First-principles data

According to DFT-r2SCAN, Ca4InGe4 in C2/c has a bulk elastic modulus of 51 GPa.